First-principles data

Cu3Ta4O12 (space group Immm)
functional: HSE
net magnetic moment: 0.05 μB/atom

HgBeTe2 (space group P-4m2)
functional: r²SCAN
net magnetic moment: 0.00 μB/atom

Zr2BN (space group Cmcm)
functional: r²SCAN
net magnetic moment: 0.00 μB/atom

Rb2NaYH6 (space group Fm-3m)
functional: r²SCAN
net magnetic moment: 0.00 μB/atom